crystal	symmetry	case	theory	result
Ge5N8Si	Pm	+1% uniaxial deformation along [001]	DFT (PBE)	ΔE vs. the undeformed cell 0.831 meV/atom; axial stress under uniaxial loading (tensile positive) 2.247 GPa
GeO3Zn ilmenite	-	(10-10) biaxial strain, ε = -1%	PET-OMAD-S (machine-learned potential)	ΔE vs. the undeformed cell 1.824 meV/atom; average in-plane stress (σ_xx + σ_yy)/2 (tensile > 0) -2.985 GPa
NbO6Pb2Zr	P4/mmm	+3% uniaxial deformation along [110]	SevenNet-l3i5 (machine-learned potential)	ΔE vs. the undeformed cell 5.432 meV/atom; axial stress under uniaxial loading (tensile positive) 4.085 GPa
cubic Cl2Sr	-	[110]–[001] shear strain: +0.75%	DFT (PBE)	ΔE vs. the undeformed cell 0.054 meV/atom; shearing stress (τ) 0.065 GPa
calcite-type BGaO3	-	(0001) biaxial strain, ε = -3%	PET-OMat-S (machine-learned potential)	ΔE vs. the undeformed cell 23.22 meV/atom; average in-plane stress (σ_xx + σ_yy)/2 (tensile > 0) -14.77 GPa
AlIn3O6	R3	+1.5% uniaxial deformation along [1-100]	DFT (PBEsol)	ΔE vs. the undeformed cell 1.686 meV/atom; axial stress under uniaxial loading (tensile positive) 3.252 GPa
Ge3N8Si3	Cc	(001) biaxial strain, ε = -1.2%	PET-OMAD-S (machine-learned potential)	ΔE vs. the undeformed cell 4.068 meV/atom; average in-plane stress (σ_xx + σ_yy)/2 (tensile > 0) -4.799 GPa
Ba2O6TiZr	P4/mmm	+2% strain along the [100] axis, no transverse cell relaxation	DFT (PBEsol)	ΔE vs. the undeformed cell 4.780 meV/atom; axial stress under uniaxial loading (tensile positive) 5.918 GPa